formula  symmetry  method  result
cesium neptunium oxide (Cs2NpO4)  I4/mmm  r2SCAN meta-GGA  net magnetization 0.0 μ_B/atom
intermetallic ThGa2  I4_1/amd  r2SCAN meta-GGA  number of electrons in occupied 4p states per Ga atom 2.2; band center ε_4p − E_F of occupied Ga states -3.02 eV
intermetallic SrAl4  I4/mmm  r2SCAN meta-GGA  R at λ = 450 nm 65 %; R at λ = 550 nm 58 %; R at λ = 633 nm 59 %; R at λ = 650 nm 59 %
Ti2Fe2Co2InAl  P-4m2  r2SCAN meta-GGA  real part of the relative permittivity at 633 nm 11; imaginary dielectric function ε_2(633 nm) 17